Task: estimate the HSE06 result for substitutional iron on the lanthanum site in A-lanthanum sesquioxide (charge +3, spin 2, about C1 symmetry, nucleus: La with 7 O at 2.32 to 2.79 Å, 3.44 Å from the atom with the most spin) (remark: hardly checked against measurements for such a metal; this charge is never the stable one; a lower, rearranged state exists; the isotropic part lacks core polarization).
Answer: principal ¹³⁹La hyperfine value (smallest in size) 8.90 MHz, principal ¹³⁹La hyperfine value (middle in size) 9.38 MHz and principal ¹³⁹La hyperfine value (largest in size) 14.5 MHz